Simulation summary

Ti-substituted ZrO$_2$ (monoclinic, P21/c) with a Ti cation fraction of 6.25%, lattice-matched to the polar phase's (111) plane under -2% biaxial strain, own minimum-energy orientation, cation disorder from a single Zr$_{30}$Ti$_2$O$_{64}$ SQS / r2SCAN+rVV10 (remark: not checked against measurements; the monoclinic phase is strongly distorted) / direction-averaged clamped-strain static permittivity 23.6 / strain-clamped static permittivity along the film normal, long axis at ~55° and twofold axis at ~55° to the normal, normal within its acute angle 21.4 / mean high-frequency relative permittivity 4.96 / smallest principal component of the clamped static dielectric tensor 17.1 / second-largest principal static permittivity at constant strain 23.2 / maximum principal value of the clamped static dielectric tensor (constant strain) 30.6